Computed values

Formula, Space group, Case, Functional, Remark, Result
near-interface oxygen interstitial in a-SiO2/ML-MoS2, -, "7.8 Å into the amorphous SiO2 from interface 2, bonded to 1 O + 1 Si at charge 0, bonded to 2 Si at charge -2, Fermi level at the VBM of monolayer MoS2, against O2 molecules", HSE06+D3(BJ), one site in one model; not checked against measurements, formation energy of the 0 charge state 1.35 eV; formation energy of the -1 charge state 2.59 eV; formation energy of the -2 charge state 3.41 eV
amorphous In-Ga-Zn oxide (In:Ga:Zn = 1:4:1), -, "In atom (bonded to 6 O; 3.24 Å from the defect) at an O vacancy (charge +2; the missing O was bonded to 1 In and 2 Ga; nearest metals In at 1.8 Å, Ga at 2.2 Å, Ga at 2.5 Å, In at 3.2 Å and Ga at 3.5 Å)", HSE06 on r²SCAN geometries, "such values missed their lab check, which had only other elements; a learned potential made the glass; includes a lasting rearrangement of the glass", indium-115 quadrupolar coupling C_Q -72 MHz
polar o-HfO2 co-doped on the cation sublattice with Sc (6.25%) and Mo (3.12%), -, "zero stress, single Hf29Sc2MoO64 SQS, homogeneous polarization switching via Pbcm, O ions crossing the cation planes", PBEsol, not checked against measurements, polarisation switching barrier 162.8 meV per formula unit; total energy change on polarization reversal with the dopant configuration frozen 2.0 meV per formula unit; switched charge density along c divided by two (P_s) 68.3 μC/cm²
Ga2O3 in the amorphous state, -, "O atom (neighbours Ga at 1.81 Å (which has 4 O), Ga at 1.89 Å (5 O), Ga at 2.19 Å (5 O)), quenched, defect-free, sample ID 6, 1 eV broadening applied, energy calibrant: measured ZnO peak", LAK with a full core hole on r²SCAN geometries, such values missed their lab check; a learned potential made the glass, O K-edge XANES onset energy at σ = 0.25 Mb 531.82 eV; normalized first moment of the O K-edge XAS spectrum over 528–548 eV 538.90 eV; O K-edge NEXAFS peak position (1st of 3) 533.9 eV; energy of the 2nd of 3 peaks in the O K-edge XANES 538.9 eV; oxygen K-edge NEXAFS peak position (3rd peak out of 3) 541.3 eV
underdense amorphous InGaZnO4 of density 5.24 g/cm³, -, O atom (of those within 4 Å) whose 1s level changes most at an O vacancy (charge 0), r²SCAN with a full core hole, such values missed their lab check; a learned potential made the glass; some sites aren't minima in HSE06; some sites include a lasting rearrangement of the glass, "onset energy E_onset of the O K absorption edge at 0.25 Mb (average of 33 site values, 1 eV broadening, calibrated against the measured ZnO peak) 531.81 eV; O K-edge XANES onset energy (minimum across 33 sites, 0.25 Mb cross-section criterion, 1 eV broadening, energy scale aligned with the measured ZnO peak) 530.51 eV; highest site-resolved O K-edge NEXAFS onset (33 sites, threshold of 0.25 Mb, spectra broadened by 1 eV and calibrated to the experimental peak of ZnO) 532.57 eV; site-to-site variation in the oxygen K-edge onset (1σ, 33 sites) 0.52 eV; mean E_onset at the O K edge (4 sites bonded to 1 Ga + 2 Zn, threshold 0.25 Mb, broadening 1 eV, calibrated to expt. ZnO peak) 532.09 eV; mean E_onset at the O K edge (3 sites bonded to 1 Ga + 3 Zn, threshold 0.25 Mb, broadening 1 eV, calibrated to expt. ZnO peak) 532.34 eV"
(110) surface of molybdenum with a 2×1 superstructure of oxygen in threefold hollows at half-monolayer coverage, -, "surface Mo atom (bonded to O and 10 Mo, and to F of the adsorbate; 1.1 Å below the adsorbate-free surface's top heavy atom) beside intact adsorbed CF2, adsorbed at a surface density of 0.89 × 10¹⁴ per cm²", PBEsol ΔSCF on r²SCAN+rVV10 geometries, "its lab check passed, but had no case like this", "E_B(Mo 3d5/2) (E_F = 0, calibrated to one experimental line) 228.09 eV; ΔBE(Mo 3d5/2) vs. the substrate peak 0.20 eV"
α-quartz SiO2, -, "H interstitial next to N incorporated on the O sublattice, μ_tot(q = +1) = 1 μB, μ_tot(q = 0) = 0 μB", HISS, this method missed its lab check, (+/0) thermodynamic transition level above the valence band edge 1.87 eV; (+/0) thermodynamic transition level below the conduction band edge 7.11 eV
bulk ZnO (P63mc) in which titanium occupies 6.25% of the zinc positions (impurity density 2.6×10²¹ cm⁻³), -, "q = 0 dopants in a periodic supercell, undoped-host r2SCAN lattice parameters, site symmetry C_s, scalar-relativistic", r²SCAN, "not checked against measurements; another form is close in energy, and other methods may prefer it", first moment of the lowest majority-spin Ti d conduction-band level above the VBM 2.68 eV; bottom of the lowest-lying majority-spin titanium d band in the conduction band above the valence-band edge 2.52 eV; upper band edge of the lowest majority-channel Ti d state in the conduction band relative to the VBM 2.83 eV; occupancy of the lowest majority-spin Ti d resonance in the conduction band 100 %; localization on Ti of the lowest majority-spin Ti d level in the CB 82 %
gas-phase protolysis Ru(acac)3 + HCl → Ru(acac)2Cl + Hacac, -, "Hacac: acetylacetone (enol), acac: acetylacetonate", transition-state theory with Eckart tunneling on ωB97M-V//ωB97X-D3(BJ), this method missed its lab check on rates, log₁₀ of the rate coefficient in cm³ molecule⁻¹ s⁻¹ at 100 °C in the high-pressure limit -24.7; log₁₀ of the rate coefficient in cm³ molecule⁻¹ s⁻¹ at 200 °C in the high-pressure limit -22.4; log₁₀ of the rate coefficient in cm³ molecule⁻¹ s⁻¹ at 300 °C in the high-pressure limit -20.9; log₁₀ of the rate coefficient in cm³ molecule⁻¹ s⁻¹ at 400 °C in the high-pressure limit -19.8
an O vacancy with added N near the interface of monoclinic HfO2(001) on amorphous SiO2, -, 0.6 Å into the amorphous SiO2 from interface 1, r²SCAN, one site in one model; includes a wider rearrangement of the stack; not checked against measurements, binding energy (positive if bound) relative to a free N atom (Fermi level at the VBM of monoclinic HfO2) 2.00 eV
gaseous MnCp(CO)(SMe2), -, name: carbonyl(cyclopentadienyl)(dimethyl sulfide)manganese, binary-encounter-Bethe (BEB) theory on G0W0 levels//ωB97X-D3(BJ), not checked against measurements, total cross section for ionization by electron impact at 8 eV 0.487 Å²; total cross section for ionization by electron impact at 10 eV 1.52 Å²; total cross section for ionization by electron impact at 12 eV 2.95 Å²; total cross section for ionization by electron impact at 15 eV 5.87 Å²; total cross section for ionization by electron impact at 20 eV 12.1 Å²; total cross section for ionization by electron impact at 30 eV 21.3 Å²
AlN, -, "Au incorporated on the Al sublattice, in the q = -2 charge state", r²SCAN, -, QTAIM charge of a single N atom 2.2 Å away from the defect centre -2.16 e; N Bader charge averaged over 3 atoms located 2.3 Å from the center of the defect -2.18 e; QTAIM charge of a single Al atom 2.9 Å away from the defect centre 2.40 e; Al Bader charge averaged over 2 atoms located 3.0 Å from the center of the defect 2.40 e; Al Bader charge averaged over 6 atoms located 3.1 Å from the center of the defect 2.40 e; QTAIM charge of a single Al atom 3.2 Å away from the defect centre 2.40 e
m-HfO2, -, "Li interstitial next to N incorporated on the O sublattice, charge +1, spin 1/2, on the O site with 3 Hf at a mean 2.08 Å, about C1 symmetry, nucleus: O with 3 Hf at 2.03 to 2.16 Å, 2.86 Å from the atom with the most spin", PBEsol on HSE06 geometries, this charge is never the stable one, ¹⁷O Fermi contact term -7.11 MHz; ¹⁷O anisotropic hfi parameter (A∥ − a)/2 -5.05 MHz; nuclear quadrupole coupling constant of ¹⁷O 0.69 MHz; ∫(ρ↑ − ρ↓) dV over the atom's Voronoi cell 0.031 electrons
"β-Si3N4(10-10) (4.5 NH2 nm⁻², 4.5 NH nm⁻²) covered with 6.0 nm⁻² of adsorbed HF", -, "removal of one surface atom as SiF4(g), A = 1.32 nm² per surface cell", rev-vdW-DF2//r²SCAN+rVV10, not checked against measurements; an upper bound, "E_rem, lowest value among the sites found, any ligands sourced from the surface 3.08 eV"
Si3Ge (P-4m2) with P on 0.521% of the Si sites (1.9×10²⁰ cm⁻³), -, "ordered alloy, periodic array of neutral dopants, site beside 4 Si, at the undoped r2SCAN lattice, site symmetry -42m, no spin-orbit coupling", LAK on r²SCAN geometries, "not checked against measurements; another form is close in energy, and other methods may prefer it", dopant-induced VB edge shift (host-core reference) -0.010 eV; spectral weight retained by the valence band edge 98 %; P share of the VB edge 0.2 %; doping-induced conduction band edge shift (aligned at the host cores) -0.015 eV; Bloch spectral weight of the CB edge 100 %; P contribution to the conduction band minimum 0.4 %
AlOs, No. 221, "Y incorporated on the Os sublattice, chemical potentials bounded by the elemental phases or spontaneous vacancy formation, competing compounds not considered", optB86b-vdW on r²SCAN geometries, not checked against measurements, "solution energy of Y under Os-rich conditions, relative to bulk Y 1.22 eV; solution energy of Y under Al-rich conditions, relative to bulk Y 0.49 eV"
bare Co(0001), -, "reaction B2H6 → H* + B2H5* (dissociative adsorption), 0.84 nm² cell", RPBE//r²SCAN+rVV10, not checked against measurements, ΔE_ads before reaction (negative if bound) -0.15 eV; product energy referenced to the separated reactants -0.59 eV
Ag-doped polar orthorhombic Hf0.5Zr0.5O2 (Pca2₁) with Ag on 6.25% of cation sites and charge-compensating vacancies on 4.69% of O sites, -, "fully relaxed, single Hf15Zr15Ag2O61 SQS", LDA, not checked against measurements, a-axis length 5.169 angstrom; b-axis lattice parameter 5.003 angstrom; c-axis length 5.052 angstrom
clean Ge(001)-(2×1), -, "reaction SnH4(g) → SnH3* + H* (dissociative adsorption; SnH3 goes to the Sn atom and H to the Ge atom) at the two atoms of one dimer (bare Ge and bare Sn), lateral cell area of 2.56 nm²", rev-vdW-DF2//r²SCAN+rVV10, not checked against measurements, "ΔE_ads before reaction (negative if bound) -0.44 eV; energy of reaction from isolated reactants to product, at the best site identified -1.32 eV"
GaN, -, "Rh incorporated on the Ga sublattice, charge -1, spin 3/2, about C3v symmetry, nucleus: Ga with 4 N at 1.93 to 1.95 Å, 6.38 Å from the atom with the most spin, mean of 6 alike", HSE06, -, ∫(ρ↑ − ρ↓) dV over the atom's Voronoi cell 0.001 electrons
a-GaZnO (Ga:Zn = 5:1), -, "O atom (bonded to 2 Ga and 1 Zn; 3.98 Å from the defect) at interstitial H (charge +1; as a hydroxyl; nearest metals Ga at 2.3 Å, Zn at 2.3 Å, Ga at 2.7 Å, Ga at 3.0 Å and Ga at 3.6 Å)", r²SCAN, "not checked against measurements; a learned potential made the glass; without the cell's charged background, about 0.2 eV higher per unit of positive charge; with the core hole its sign may differ", initial-state oxygen 1s core-electron binding energy minus its mean value in the film without defects -0.23 eV; initial-state ΔBE(O 1s) vs. the same atom without the defect 0.01 eV
amorphous In-Ga-Zn oxide (In:Ga:Zn = 4:1:1), -, "O atom (bonded to 1 In, 1 Ga and 2 Zn; 3.20 Å from the defect) at an O vacancy holding one H (charge -1; as H on metal; the missing O was bonded to 2 In, 1 Ga and 1 Zn; nearest metals Zn at 2.0 Å, In at 2.2 Å, In at 2.3 Å, Ga at 2.5 Å and Ga at 3.3 Å)", r²SCAN, "not checked against measurements; a learned potential made the glass; it may ionize in a larger cell; metals trap two of the electrons, and in HSE06 such forms are almost never as stable as charge +1; without the cell's charged background, about 0.2 eV higher per unit of positive charge; with the core hole its sign may differ", initial-state oxygen 1s core-electron binding energy minus its mean value in the film without defects -0.02 eV; initial-state ΔBE(O 1s) vs. the same atom without the defect -0.15 eV
an O vacancy near the interface of ZrO2/SiO2 on Si(001), -, "0.8 Å into the amorphous SiO2 from interface 3, the second interface of SiO2 with ZrO2, at a site bonded to 1 Si + 2 Zr", HSE06, one site in one model; a nearby site is lower; a lower state of another sort isn't counted; not converged with the cell's size; this method missed its lab check, "(+2/0) charge transition level above the Si VBM 0.38 eV; E_C − E_t (+2/0, Si) 0.74 eV; (+2/0) charge transition level above the a-ZrO2 VBM 3.68 eV; (+2/0) charge transition level below the CBM of amorphous ZrO2 1.38 eV; (+2/0) charge transition level above the a-SiO2 VBM 4.22 eV; (+2/0) charge transition level below the CBM of amorphous SiO2 3.25 eV"
zinc blende Si0.5Ge0.5, No. 216, "missing Si atom next to P incorporated on the Ge sublattice, alloy with ordered site occupancy, spin-only moment 1 μ_B at charge state 0, 2 μ_B at charge state -1", r²SCAN + one-dimensional multiphonon theory with HSE06 coupling, "the spin is unsure; other routes probably dominate; such values missed their lab check badly, and real capture can be far faster", "direct NMP electron capture cross section, 300 K, charge state 0 7.2e-20 cm²"
hexagonal BN, -, "missing B atom, spin state with total moment 1 μB for defect charge -2 and 0 μB for defect charge -3, metastable form of the defect at charge -3", HSE06, an unsure charge correction; such values missed their lab check, "E_rel (q = -2, from the q = -3 geometry) 0.65 eV; mean number of phonons emitted (Huang–Rhys factor) on relaxing in charge state -2 from the charge -3 geometry 17; 1D effective phonon energy ħΩ, charge -2, -2/-3 CCD 32 meV; E_rel (q = -3, from the q = -2 geometry) 0.54 eV; mean number of phonons emitted (Huang–Rhys factor) on relaxing in charge state -3 from the charge -2 geometry 15; 1D effective phonon energy ħΩ, charge -3, -2/-3 CCD 29 meV"
reaction HiPr-amd* → iPr-amd* + H* on Al-terminated Ni2Al3(10-11), -, "HiPr-amd: N,N'-diisopropylacetamidine, iPr-amd: N,N'-diisopropylacetamidinate", RPBE//rev-vdW-DF2, not checked against measurements, reaction energy with each species adsorbed separately -0.95 eV
Cu(cyclo[CH2CH2CHCHCH2CHCHCH]) adsorbed on Al/Cu-terminated η2-CuAl(001) (axes b < c < a), -, -, rev-vdW-DF2, -, net adsorbate charge (Bader partitioning of the electron density) -0.94 e; work function shift on adsorption at 1 adsorbate per 1.23 nm² -0.47 eV; largest harmonic frequency of the adsorbed species 3046 cm-1
[NiI(H2O)5]+ + I- = [NiI2(H2O)4] + H2O (aqueous), -, -, PBE0-D3(BJ)/SMD//B3LYP-D4 with no outer waters, the same calculation in ωB97M-V/SMD missed its lab check; the method's mean absolute error on like measurements is 10.0 log units, log K for binding at 25 °C 1.8
single Ti adatom at a close-packed step on the Pt(100) surface, -, -, transition-state theory on RPBE with r²SCAN+rVV10's prefactor, "the same calculation in r2SCAN+rVV10 missed its lab check on barriers; the adatom is metastable, as it's lower once it enters or rearranges the surface", single-path rate of terrace migration by hopping at 25 °C 5.4e-10 s⁻¹; single-path rate of terrace migration by hopping at 100 °C 1.3e-05 s⁻¹; single-path rate of terrace migration by hopping at 250 °C 1.4 s⁻¹; single-path rate of terrace migration by hopping at 400 °C 820 s⁻¹
amorphous phase of In-Ga-Zn-O with 3:1:1 cation stoichiometry, -, "O atom (bonded to 2 In and 1 Ga; 3.96 Å from the defect) at an O vacancy with one H 2.9 Å away (charge -1; as H on metal; the missing O was bonded to 2 In, 1 Ga and 1 Zn; the metals nearest to the vacant site are In at 1.4 Å, Ga at 1.7 Å, In at 2.5 Å, Zn at 2.5 Å and In at 3.6 Å)", r²SCAN, "such values missed their lab check; a learned potential made the glass; metals trap two of the electrons, and in HSE06 such forms are almost never as stable as charge +1", oxygen-17 quadrupolar coupling C_Q 5.20 MHz; EFG tensor asymmetry 0.66
C, No. 227, "carbon vacancy at the 90° Shockley partial dislocation core, Burgers vector 1/6⟨112⟩, line along ⟨110⟩, glide plane (111), core structure: glide set, with the double-period reconstruction, one defect per 10.1 Å of line", dielectric-dependent r²SCAN hybrid on r²SCAN geometries, the same calculation in r2SCAN missed its lab check in Si, "binding energy to the dislocation (positive = attractive) for a mid-gap Fermi level, charge state 0 at the core and -1 in the bulk 2.60 eV"
a-InGaO (In:Ga = 1:2), -, "O atom (bonded to 1 In and 2 Ga; 2.97 Å from the defect) at interstitial H (charge -1; as a hydroxyl; nearest metals Ga at 2.4 Å, Ga at 2.5 Å, Ga at 2.8 Å, In at 2.9 Å and In at 3.2 Å)", HSE06 on r²SCAN geometries, "such values missed their lab check; a learned potential made the glass; metals trap two of the electrons, and in HSE06 such forms are almost never as stable as charge +1; includes a lasting rearrangement of the glass", oxygen-17 quadrupolar coupling C_Q 4.80 MHz